First-principles data

DFT-r2SCAN gives WC-type RuB a mass per unit volume of 9.24 g/cc, a formation energy with respect to competing phases of -58 meV/atom, a cohesion energy of 6.60 eV per atom and a density of states at the Fermi level of 0.25 per eV per atom.
DFT-r2SCAN gives the (021) surface of Co2Be3 (Cmcm) a WF of 4.51 eV.